crystal, symmetry, functional, result
Sr6Cu2In, Immm, DFT-r2SCAN, Sr 4d partial density of states at the Fermi level per eV per Sr atom 0.68; Cu 3d partial density of states at the Fermi level per eV per Cu atom 0.052; In 5s partial density of states at the Fermi level per eV per In atom 0.018; In 5p partial density of states at the Fermi level per eV per In atom 1.08
Sr3Ag4Sn4, Immm, DFT-r2SCAN, Sr 4d partial density of states at the Fermi level per eV per Sr atom 0.36; Ag 4d partial density of states at the Fermi level per eV per Ag atom 0.075; Sn 5s partial density of states at the Fermi level per eV per Sn atom 0.029; Sn 5p partial density of states at the Fermi level per eV per Sn atom 0.64
Ta4AlGeC2, "P-6m2, no. 187", DFT-r2SCAN, Ta 5d partial density of states at the Fermi level per eV per Ta atom 0.47; Al 3p partial density of states at the Fermi level per eV per Al atom 0.10; Ge 4s partial density of states at the Fermi level per eV per Ge atom 0.034; Ge 4p partial density of states at the Fermi level per eV per Ge atom 0.32; C 2p partial density of states at the Fermi level per eV per C atom 0.079
Ca3Au4Si2, "C2/m, no. 12", DFT-r2SCAN, Ca 3d partial density of states at the Fermi level per eV per Ca atom 0.29; Au 5d partial density of states at the Fermi level per eV per Au atom 0.11; Si 3p partial density of states at the Fermi level per eV per Si atom 0.80
CaAg7Al5, Imm2, DFT-r2SCAN, Ca 3d partial density of states at the Fermi level per eV per Ca atom 0.52; Ag 4d partial density of states at the Fermi level per eV per Ag atom 0.048; Al 3p partial density of states at the Fermi level per eV per Al atom 0.30
KCuMnTe3, "P2_1/m, no. 11", r2SCAN+rVV10, Cu 3d partial density of states at the Fermi level per eV per Cu atom 0.22; Mn 3d partial density of states at the Fermi level per eV per Mn atom 0.40; Te 5s partial density of states at the Fermi level per eV per Te atom 0.014; Te 5p partial density of states at the Fermi level per eV per Te atom 0.66
Am2ZrTiO6, "I4/m, no. 87", r2SCAN+U, Am 6d partial density of states at the Fermi level per eV per Am atom 0.005; Am 5f partial density of states at the Fermi level per eV per Am atom 0.36; Zr 4d partial density of states at the Fermi level per eV per Zr atom 0.008; Ti 3d partial density of states at the Fermi level per eV per Ti atom 0.022; O 2p partial density of states at the Fermi level per eV per O atom 0.008
Ba5Ag2N, "Fmmm, no. 69", r2SCAN+rVV10, Ba 5d partial density of states at the Fermi level per eV per Ba atom 0.81; Ag 4d partial density of states at the Fermi level per eV per Ag atom 0.023; N 2p partial density of states at the Fermi level per eV per N atom 0.14